Calculated properties

formula, symmetry, case, method, remark, ionization potential (IP) [eV]
Ba4P2O, I4/mmm, "(101)-oriented surface, terminated by Ba over P, from the bulk band edges", r2SCAN+rVV10, -, 2.21
IrP3O9, P-1, "(001)-oriented surface, terminated by half a layer of Ir over O, from the bulk band edges", r2SCAN, -, 6.54
Zn2GaPN4, I-4, "(001) surface, ending in half a plane of N over ZnP, from the bulk band edges", HSE06, -, 8.21
Ag2CdSiS4, Pmn21, "(010) surface, ending in Ag2S2 over SiS, from the bulk band edges", r2SCAN, -, 5.63
Cu3GaAl2Se6, C2, "(111)-oriented surface, terminated by 3 Se over 3 Al, 3 Se and Ga2Al, from the bulk band edges", r2SCAN, -, 5.32
Sr3Al2N4, Pnna, "(101) surface, ending in Sr over Sr and N, from the bulk band edges", HSE06, -, 2.46
MgCdSi2P4, I-4, "(001)-oriented surface, terminated by half a layer of CdSi over 2 P, from the bulk band edges", r2SCAN, -, 5.23
In2AlSb3, I-4m2, "(001)-oriented surface, terminated by half a layer of In over Sb and In, from the bulk band edges", HSE06, -, 4.59
hexagonal perovskite Ba5Ta4O15, -, "(01-11)-oriented surface, terminated by Ba over O, from the bulk band edges", r2SCAN, -, 4.90
Sr2GaWO6, P21/c, "(10-2)-oriented surface, terminated by half a layer of Ga over O, from the bulk band edges", r2SCAN+U, -, 3.98
V3AsTe3, P63/m, "(10-10) surface, ending in Te over V, from the bulk band edges", r2SCAN, -, 5.43
Ca4GeSe5, I4, "(100)-oriented surface, terminated by GeSe over CaSe, from the bulk band edges", HSE06, -, 5.36
BaNiO2, Cmcm, "(111)-oriented surface, terminated by half a layer of Ba over O, from the bulk band edges", r2SCAN+U, -, 3.29
potassium phosphinate (KH2PO2), C2/c, "(001)-oriented surface, terminated by H over O, from the bulk band edges", r2SCAN, -, 6.23
Ba3AgBiO6, R-3c, "(01-12)-oriented surface, terminated by half a layer of Bi over O, from the bulk band edges", HSE06, -, 5.04
MgNb3O8, Cm, "(010)-oriented surface, terminated by half a layer of MgNb3O8 over MgNb3O8, from the bulk band edges", r2SCAN, -, 3.80
Sr2GeSe2S2, Ama2, "(100)-oriented surface, terminated by half a layer of Sr over Se, from the bulk band edges", HSE06, -, 5.35
Cs2CuF6, I4/mmm, "(112) surface, ending in 2 F over Cs2CuF2, from the bulk band edges", r2SCAN, -, 7.89
RbNdW2O8, C2/c, "(110)-oriented surface, terminated by O over 2 O, from the bulk band edges", r2SCAN, 4f levels left out, 7.53
RbAuO, I4/mmm, "(101)-oriented surface, terminated by half a layer of Rb over O, from the bulk band edges", r2SCAN, -, 2.73
Ba2MnO3, C2/c, "(10-1)-oriented surface, terminated by BaMn over BaO2, from the bulk band edges", r2SCAN+U, -, 2.76
lanthanum dititanate (La2Ti2O7), P21, "(10-1)-oriented surface, terminated by O over O, from the bulk band edges", r2SCAN, -, 6.10
CH3CoNa3O7P2, P21/m, "(100)-oriented surface, terminated by O (out of PO) over 2 H, C, P (out of PO) and Na, from the bulk band edges", r2SCAN+rVV10, -, 4.65
AgPdGaO4, Imma, "(001)-oriented surface, terminated by half a layer of Ag over 2 O, from the bulk band edges", r2SCAN, -, 5.33
LiScF4, I41/a, "(112) surface, ending in F over F and F, from the bulk band edges", r2SCAN, -, 9.60
Ba2CoMoO6, Fm-3m, "(110) surface, ending in 2 O over Ba2CoMoO2, from the bulk band edges", r2SCAN+U, -, 5.80
clinopyroxene manganese metagermanate, -, "(001)-oriented surface, terminated by O over O and O, from the bulk band edges", HSE06, -, 6.47
barium tetrafluoroborate (Ba(BF4)2), C2/m, "(100)-oriented surface, terminated by F over B, from the bulk band edges", r2SCAN, -, 11.28
cesium yttrium diphosphate (CsYP2O7), P21/c, "(010)-oriented surface, terminated by O over O, from the bulk band edges", HSE06, -, 6.85
strontium dioxide (SrO2), I4/mmm, "(110)-oriented surface, terminated by SrO2 over SrO2, from the bulk band edges", r2SCAN, -, 3.69
Ba2HfTe2S2, I4/mmm, "(210)-oriented surface, terminated by Ba2HfTe2S2 over Ba2HfTe2S2, from the bulk band edges", r2SCAN+rVV10, -, 4.76
K2Sn2O3, I213, "(110) surface, ending in half a plane of K2Sn2 over O, from the bulk band edges", r2SCAN, -, 1.97